Computed values

crystal  space group  system  method  remark  result
MoSe8Sn3  P-6m2  -  HSE06 hybrid DFT  -  calculated band gap Eg 0.00 eV
MoSe8TiZr2  -  two-dimensional crystal  DFT (PBEsol)  doubtful  average DOS within approximately ±0.2 eV of the Fermi level 0.477 states/eV per atom
GeMnNa2S4  I-42m  -1.2% (110) biaxial strain  MACE-MPA-0 (machine-learned potential)  -  total energy per atom referenced to zero strain 1.434 meV atom⁻¹; mean in-plane normal stress in the tension-positive convention -0.899 GPa
SiO2  Ima2  -  DFT (PBEsol)  -  longest center-to-vertex distance in the O coordination polyhedron 1.623 angstrom
monoclinic hafnia  -  +1.5% (100) biaxial strain  DFT (PBE)  -  total energy per atom referenced to zero strain 6.337 meV atom⁻¹; mean in-plane normal stress in the tension-positive convention 5.763 GPa
Th2Cu  I4/mcm  -  MACE-MPA-0 (machine-learned potential)  -  Voigt–Reuss–Hill shear modulus 21.72 GPa; modulus of elasticity (Hill average) 58.71 GPa; C11 93.79 GPa; C12 65.60 GPa; C13 49.25 GPa; C33 83.70 GPa
CdCu2O4Sn  P-3m1  +3.6% (0001) biaxial strain  DFT (PBEsol)  -  spin polarization near EF -38.84 %; maximum spin magnetic moment on a single atom 0.180 μB; mean in-plane normal stress in the tension-positive convention 3.938 GPa
MgO2Zn  P4/mmm  [100] axis strained uniaxially by +1%  DFT (PBE)  doubtful  hole effective mass (harmonic mean over directions) 0.740 m_0